DFT results

[GGA-PBEsol] Co5B2 [Cmmm, #65]: density = 8.542 g/cm3, average distance from each atom to its closest neighbor = 2.049 angstrom, lattice parameter a = 3.221 angstrom, b = 15.00 angstrom, unit-cell parameter c = 2.544 angstrom, average Co-site bond length (first coordination sphere) = 2.194 angstrom
[OFR2] CuTa [Pm-3m, #221]: enthalpy of formation = 0.2 eV per atom
[HSE06 hybrid DFT] Ti3Pt [Cmcm] (remark: doubtful: it relaxed to a cell whose proportions differ from the given one's by over 8%): density of states N(E) averaged over approximately EF ± 0.2 eV = 0.630 states/eV per atom, Hill shear modulus = 34.81 GPa, VRH Young's modulus = 96.84 GPa, Hill-averaged Poisson ratio = 0.391, speed of sound (longitudinal, polycrystalline) = 4.815 km s⁻¹, S-wave velocity of the polycrystalline material = 2.038 km s⁻¹
[PET-MAD-S 1.6 (machine-learned potential)] MoSr3Se6 [P21/c, #14]: Hill shear modulus = 15.35 GPa, VRH Young's modulus = 40.91 GPa, Hill-averaged Poisson ratio = 0.333, speed of sound (longitudinal, polycrystalline) = 3.542 km s⁻¹, S-wave velocity of the polycrystalline material = 1.772 km s⁻¹, θD from elastic constants = 194.2 K
[DFT-LDA] GaMg2 [P-62c, #190], at a pressure of 8 GPa: density of states N(E) averaged over approximately EF ± 0.4 eV = 0.321 states/eV per atom
[HSE06+D3(BJ)] VTe2 [R3m, #160], at a pressure of 0.5 GPa: magnetization M = 0.3 Bohr magnetons per atom
[r2SCAN meta-GGA] InCuSrS3 [Cmcm, #63], under uniaxial strain of -1.5% in the [001] direction: cell volume per atom = 21 Å^3/atom
[r2SCAN meta-GGA] Zn2SnAs3 [Cc]: lattice parameter a = 7.092 angstrom, b = 12.25 angstrom, unit-cell parameter c = 7.055 angstrom, density = 5.444 g/cm3, average distance from each atom to its closest neighbor = 2.472 angstrom, angle between the a and c axes of the conventional cell = 109.3 degrees
[MACE-MPA-0 (machine-learned potential)] Al4N2PAs [Cm, #8]: cell volume per atom = 16 Å^3/atom
[r2SCAN meta-GGA] PdPt2Ca3Sr [R3m, #160], R3m-ordered, unlike-pair fraction 25%: cell volume per atom = 25 Å^3/atom
[GGA-PBEsol] Co2NiGe [P4/mmm] (remark: doubtful: it relaxed to a cell whose proportions differ from the given one's by over 8%): density of states N(E) averaged over approximately EF ± 0.2 eV = 1.376 states/eV per atom, average electron speed at the Fermi level = 1.431 10⁵ m/s, spin polarization around the Fermi energy = -57.02 %, Hill shear modulus = 96.24 GPa, VRH Young's modulus = 252.0 GPa, C11 = 320.5 GPa
[vdW-DF2] Al2B3N3P2 [R3m, #160]: enthalpy of formation = -0.4 eV per atom